Calculated properties

DD-PBE0 on HSE06 geometries predicts that magnesium on the boron site in hexagonal BN (at the measured lattice, charge +1, spin 1, about C3v symmetry, nucleus: B with 3 N at 1.44 to 1.45 Å, 2.78 Å from the atom with the most spin, mean of 3 alike) has an isotropic ¹¹B hyperfine coupling constant of -1.07 MHz, a b(¹¹B) (A∥ = a + 2b) of 0.40 MHz, a ¹¹B nuclear quadrupole coupling eQV_zz/h of 3.74 MHz and a N↑ − N↓ in the atom's Voronoi cell of 0.001 electrons.